[DFT-PBEsol] ErBaB₂O₆ (R-3) (remark: doubtful: the cells may be in different spin or electronic states, so their differences needn't come from the stated change; without LO-TO splitting): top zone-centre optical mode = 1200 cm^-1
[DFT-PBEsol] La2Ir2Ni (Immm), +3% biaxial strain in the (001) plane (remark: without LO-TO splitting): top zone-centre optical mode = 196 cm^-1
[DFT-PBEsol] CrV₂Ti (P4/mmm) (remark: without LO-TO splitting): top zone-centre optical mode = 281 cm^-1
[DFT-HSE06] W₅MoTa₄ (P4/mmm) (remark: without LO-TO splitting): top zone-centre optical mode = 264 cm^-1